Q: What does r2SCAN give for a Zn atom (bonded to 4 O; 3.01 Å from the defect) at interstitial H (charge +1; as a hydroxyl; nearest metals Ga at 2.4 Å, Zn at 2.6 Å, Ga at 2.7 Å, Ga at 2.9 Å and Zn at 3.0 Å) in a-In–Ga–Zn–O with cation ratio In:Ga:Zn = 1:3:2 (remark: such values missed their lab check; a learned potential made the glass)?
A: The electric quadrupole interaction constant C_Q(⁶⁷Zn) is 16.8 MHz and the asymmetry parameter η of the electric field gradient tensor is 0.60.

Q: What does HSE06 on r2SCAN geometries give for a Zn atom (bonded to 4 O; 3.04 Å from the defect) at an O vacancy holding one H (charge -1; as H on metal; the missing O was bonded to 2 In and 2 Zn; nearest metals Zn at 2.1 Å, In at 2.2 Å, In at 2.3 Å, Zn at 2.8 Å and Zn at 3.0 Å) in amorphous In-Zn-O with In:Zn = 1:3 (remark: such values missed their lab check; a learned potential made the glass; it may ionize in a larger cell; metals trap two of the electrons, and in HSE06 such forms are almost never as stable as charge +1)?
A: The electric quadrupole interaction constant C_Q(⁶⁷Zn) is 22.5 MHz.

Q: What does LAK on r2SCAN geometries give for a Zn atom (bonded to 6 O; 3.75 Å from the defect) at interstitial H (charge -1; as H on metal; nearest metals Zn at 1.7 Å, In at 1.8 Å, Zn at 2.8 Å, Ga at 3.1 Å and In at 3.2 Å) in a-In–Ga–Zn–O with cation ratio In:Ga:Zn = 3:1:1 (remark: such values missed their lab check; a learned potential made the glass; usually not the lowest form at this charge)?
A: The electric quadrupole interaction constant C_Q(⁶⁷Zn) is -16.1 MHz.

Q: What does LAK on r2SCAN geometries give for a Zn atom (bonded to 4 O at 1.99 to 2.14 Å) in a-In–Ga–Zn–O with cation ratio In:Ga:Zn = 1:2:1 (melt-quench model no. 5, without defects) (remark: such values missed their lab check; a learned potential made the glass)?
A: The electric quadrupole interaction constant C_Q(⁶⁷Zn) is -24.5 MHz.

Task: estimate the r2SCAN result for a Zn atom (bonded to 4 O; 3.57 Å from the defect) at an O vacancy (charge 0; the missing O was bonded to 2 In and 2 Zn; nearest metals Zn at 1.4 Å, In at 1.8 Å, Zn at 1.9 Å, In at 2.5 Å and In at 3.5 Å) in amorphous In-Ga-Zn oxide (In:Ga:Zn = 2:1:3) (remark: such values missed their lab check; a learned potential made the glass).
Answer: electric quadrupole interaction constant C_Q(⁶⁷Zn) -18.6 MHz and asymmetry parameter η of the electric field gradient tensor 0.46

Task: estimate the HSE06 on r2SCAN geometries result for a Zn atom (bonded to 3 O and 1 H; to 3 O without the defect; 1.73 Å from the defect) at an O vacancy with one H 2.3 Å away (charge -1; as H on metal; the missing O was bonded to 1 In, 1 Ga and 1 Zn; the metals nearest to the vacant site are Ga at 1.6 Å, In at 1.8 Å, Zn at 2.6 Å, Zn at 2.9 Å and Ga at 3.4 Å) in a-In–Ga–Zn–O with cation ratio In:Ga:Zn = 2:1:1 (remark: such values missed their lab check; a learned potential made the glass; metals trap two of the electrons, and in HSE06 such forms are almost never as stable as charge +1).
Answer: electric quadrupole interaction constant C_Q(⁶⁷Zn) -22.0 MHz

Q: What does LAK on r2SCAN geometries give for a Zn atom (bonded to 4 O; to 5 O without the defect; 3.13 Å from the defect) at an O vacancy holding one H (charge -1; as H on metal; the missing O was bonded to 3 In and 1 Zn; nearest metals Zn at 2.1 Å, In at 2.3 Å, In at 2.5 Å, In at 2.5 Å and In at 2.8 Å) in low-density amorphous InGaZnO4 (5.53 g/cm³) (remark: such values missed their lab check; a learned potential made the glass; it may ionize in a larger cell; metals trap two of the electrons, and in HSE06 such forms are almost never as stable as charge +1)?
A: The electric quadrupole interaction constant C_Q(⁶⁷Zn) is -16.8 MHz.

Q: What does LAK on r2SCAN geometries give for a Zn atom (bonded to 4 O at 1.92 to 2.02 Å) in a-In–Ga–Zn–O with cation ratio In:Ga:Zn = 10:1:1 (melt-quench model no. 6, without defects) (remark: such values missed their lab check; a learned potential made the glass)?
A: The electric quadrupole interaction constant C_Q(⁶⁷Zn) is -17.9 MHz.

Task: estimate the HSE06 on r2SCAN geometries result for a Zn atom (bonded to 4 O; 2.49 Å from the defect) at an O vacancy holding two H (charge +2; as one H on metal and a hydroxyl; the missing O was bonded to 1 In and 3 Zn; nearest metals Zn at 1.7 Å, In at 1.9 Å, Zn at 2.2 Å, Zn at 2.7 Å and In at 3.3 Å) in amorphous In-Zn-O with In:Zn = 1:2 (remark: such values missed their lab check; a learned potential made the glass).
Answer: electric quadrupole interaction constant C_Q(⁶⁷Zn) 34.4 MHz

Q: What does HSE06 on r2SCAN geometries give for a Zn atom (bonded to 4 O; to 5 O without the defect; 2.22 Å from the defect) at an O vacancy holding one H (charge +1; as H on metal; the missing O was bonded to 4 Zn; nearest metals Zn at 1.7 Å, Zn at 2.0 Å, Zn at 2.2 Å, Zn at 2.7 Å and Zn at 3.2 Å) in amorphous Ga-Zn oxide (Ga:Zn = 1:2) (remark: such values missed their lab check; a learned potential made the glass)?
A: The electric quadrupole interaction constant C_Q(⁶⁷Zn) is 42.8 MHz.

Q: What does HSE06 on r2SCAN geometries give for a Zn atom (bonded to 5 O; 2.53 Å from the defect) at interstitial H (charge -1; as H on metal; nearest metals In at 1.8 Å, In at 2.0 Å, Zn at 2.5 Å, Zn at 2.7 Å and In at 2.9 Å) in a-In–Ga–Zn–O with cation ratio In:Ga:Zn = 5:1:3 (remark: such values missed their lab check; a learned potential made the glass; usually not the lowest form at this charge)?
A: The electric quadrupole interaction constant C_Q(⁶⁷Zn) is -13.1 MHz.

Q: What does LAK on r2SCAN geometries give for a Zn atom (bonded to 5 O; 3.63 Å from the defect) at an O vacancy (charge +2; the missing O was bonded to 4 In; nearest metals In at 2.4 Å, In at 2.4 Å, In at 2.7 Å, In at 2.9 Å and Zn at 3.6 Å) in amorphous In-Zn-O with In:Zn = 2:1 (remark: such values missed their lab check; a learned potential made the glass)?
A: The electric quadrupole interaction constant C_Q(⁶⁷Zn) is 29.5 MHz.

Q: What does r2SCAN give for a Zn atom (bonded to 4 O; 3.57 Å from the defect) at an O vacancy with one H 2.5 Å away (charge -1; as H on metal; the missing O was bonded to 1 Ga and 2 Zn; the metals nearest to the vacant site are Zn at 1.3 Å, Ga at 1.7 Å, Ga at 2.8 Å, Zn at 2.9 Å and Zn at 3.4 Å) in a-In–Ga–Zn–O with cation ratio In:Ga:Zn = 1:3:6 (remark: such values missed their lab check; a learned potential made the glass; metals trap two of the electrons, and in HSE06 such forms are almost never as stable as charge +1)?
A: The electric quadrupole interaction constant C_Q(⁶⁷Zn) is -13.5 MHz and the asymmetry parameter η of the electric field gradient tensor is 0.59.

Q: What does HSE06 on r2SCAN geometries give for a Zn atom (bonded to 4 O; 3.72 Å from the defect) at interstitial H (charge -1; as H on metal; nearest metals In at 1.8 Å, In at 2.3 Å, In at 2.5 Å, In at 3.1 Å and In at 3.1 Å) in amorphous In-Zn oxide (In:Zn = 5:1) (remark: such values missed their lab check; a learned potential made the glass; usually not the lowest form at this charge; includes a lasting rearrangement of the glass)?
A: The electric quadrupole interaction constant C_Q(⁶⁷Zn) is 18.6 MHz.

Q: What does r2SCAN give for a Zn atom (bonded to 3 O; to 4 O without the defect; 2.53 Å from the defect) at an O vacancy with one H 3.4 Å away (charge -1; as H on metal; the missing O was bonded to 2 In, 1 Ga and 1 Zn; the metals nearest to the vacant site are In at 1.5 Å, In at 1.8 Å, In at 2.6 Å, In at 2.8 Å and Ga at 3.4 Å) in a-In–Ga–Zn–O with cation ratio In:Ga:Zn = 2:3:1 (remark: such values missed their lab check; a learned potential made the glass; metals trap two of the electrons, and in HSE06 such forms are almost never as stable as charge +1)?
A: The electric quadrupole interaction constant C_Q(⁶⁷Zn) is 50.2 MHz and the asymmetry parameter η of the electric field gradient tensor is 0.55.

Q: What does HSE06 on r2SCAN geometries give for a Zn atom (bonded to 4 O; 3.05 Å from the defect) at interstitial H (charge +1; as a hydroxyl; nearest metals Ga at 2.4 Å, Zn at 2.6 Å, Ga at 2.6 Å, Zn at 3.1 Å and Ga at 3.1 Å) in amorphous Ga-Zn-O with Ga:Zn = 5:1 (remark: such values missed their lab check; a learned potential made the glass; includes a lasting rearrangement of the glass)?
A: The electric quadrupole interaction constant C_Q(⁶⁷Zn) is -15.4 MHz.

Task: estimate the LAK on r2SCAN geometries result for a Zn atom (bonded to 4 O; 3.06 Å from the defect) at interstitial H (charge -1; as a hydroxyl; nearest metals Zn at 2.4 Å, Zn at 2.5 Å, Zn at 2.8 Å, Zn at 2.8 Å and Zn at 2.8 Å) in amorphous In-Zn-O with In:Zn = 1:1 (remark: such values missed their lab check; a learned potential made the glass; it may ionize in a larger cell; metals trap two of the electrons, and in HSE06 such forms are almost never as stable as charge +1).
Answer: electric quadrupole interaction constant C_Q(⁶⁷Zn) -16.4 MHz

Task: estimate the r2SCAN with semicore states result for a Zn atom (bonded to 4 O at 1.95 to 2.11 Å) in amorphous Ga-Zn oxide (Ga:Zn = 2:1) (defect-free, quenched sample 5) (remark: such values missed their lab check; a learned potential made the glass).
Answer: electric quadrupole interaction constant C_Q(⁶⁷Zn) 26.4 MHz

Task: estimate the LAK on r2SCAN geometries result for a Zn atom (bonded to 4 O at 1.93 to 2.15 Å) in a-In–Ga–Zn–O with cation ratio In:Ga:Zn = 1:4:1 (melt-quench model no. 3, without defects) (remark: such values missed their lab check; a learned potential made the glass).
Answer: electric quadrupole interaction constant C_Q(⁶⁷Zn) 30.4 MHz

Task: estimate the r2SCAN with semicore states result for a Zn atom (bonded to 4 O at 1.96 to 1.99 Å) in amorphous Ga-Zn oxide (Ga:Zn = 1:5) (defect-free, quenched sample 3) (remark: such values missed their lab check; a learned potential made the glass).
Answer: electric quadrupole interaction constant C_Q(⁶⁷Zn) 31.9 MHz

Q: What does HSE06 on r2SCAN geometries give for a Zn atom (bonded to 4 O; 2.44 Å from the defect) at interstitial H (charge +1; as a hydroxyl; nearest metals Ga at 2.4 Å, Zn at 2.4 Å, Zn at 2.6 Å, In at 2.6 Å and In at 2.7 Å) in amorphous In-Ga-Zn oxide (In:Ga:Zn = 3:2:1) (remark: such values missed their lab check; a learned potential made the glass; the sign means little, as η is near 1)?
A: The electric quadrupole interaction constant C_Q(⁶⁷Zn) is -26.8 MHz.

Task: estimate the LAK on r2SCAN geometries result for a Zn atom (bonded to 5 O; 3.38 Å from the defect) at an O vacancy (charge 0; the missing O was bonded to 2 In and 2 Zn; nearest metals In at 1.5 Å, Zn at 2.0 Å, In at 2.5 Å, Zn at 2.5 Å and Zn at 3.3 Å) in amorphous In-Zn oxide (In:Zn = 1:5) (remark: such values missed their lab check; a learned potential made the glass; includes a lasting rearrangement of the glass).
Answer: electric quadrupole interaction constant C_Q(⁶⁷Zn) -21.5 MHz

Q: What does HSE06 on r2SCAN geometries give for a Zn atom (bonded to 4 O; 3.95 Å from the defect) at interstitial H (charge -1; as H on metal; nearest metals Zn at 1.7 Å, Zn at 1.8 Å, Zn at 2.3 Å, Zn at 2.4 Å and Zn at 2.7 Å) in amorphous Ga-Zn oxide (Ga:Zn = 1:1) (remark: such values missed their lab check; a learned potential made the glass; usually not the lowest form at this charge; includes a lasting rearrangement of the glass)?
A: The electric quadrupole interaction constant C_Q(⁶⁷Zn) is 22.1 MHz.

Q: What does r2SCAN with semicore states give for a Zn atom (bonded to 4 O at 1.88 to 1.99 Å) in amorphous In-Ga-Zn oxide (In:Ga:Zn = 1:1:4) (defect-free, quenched sample 6) (remark: such values missed their lab check; a learned potential made the glass)?
A: The electric quadrupole interaction constant C_Q(⁶⁷Zn) is -16.9 MHz.

Task: estimate the LAK on r2SCAN geometries result for a Zn atom (bonded to 4 O and 1 H; to 5 O without the defect; 1.93 Å from the defect) at interstitial H (charge -1; as H on metal; nearest metals Zn at 1.7 Å, Zn at 1.9 Å, In at 2.3 Å, Zn at 2.5 Å and Zn at 3.1 Å) in a-In–Ga–Zn–O with cation ratio In:Ga:Zn = 5:1:6 (remark: such values missed their lab check; a learned potential made the glass; usually not the lowest form at this charge; includes a lasting rearrangement of the glass).
Answer: electric quadrupole interaction constant C_Q(⁶⁷Zn) -34.4 MHz